## CsAg2F5 (space group C2/c, No. 15)
r2SCAN+rVV10 results
largest altermagnetic splitting: 0.25 eV
mean altermagnetic splitting: 0.039 eV
lead of the best altermagnetic order over the best other: 4.3 meV per magnetic atom

## KMn2AsTe (space group I4mm, No. 107)
r2SCAN+rVV10 results
calculated least direct gap: 1.19 eV

## NaTaN2 (space group R-3m)
HSE06 with spin-orbit coupling results
excess of the least direct gap over the band gap by HSE06 with spin-orbit coupling: 0.62 eV
narrowing of HSE06's band gap by spin-orbit coupling: 0.07 eV

## LaMg2 (space group P6_3/mmc, No. 194)
DFT-r2SCAN results
net moment: 0.00 μB/atom